Simulation summary

yttrium gallium germanide (Y2Ga3Ge4) (C2/m), NM calculation by DFT (r2SCAN) => density ρ 6.20 g/cm³, atomisation energy per atom 4.06 eV/atom, N(EF) 0.195 per eV per atom
Al3CO2 (P3) by r2SCAN+rVV10 => density ρ 3.33 g/cm³, energy relative to the most stable decomposition products 134 meV/atom, atomisation energy per atom 5.93 eV/atom, N(EF) 0.03 per eV per atom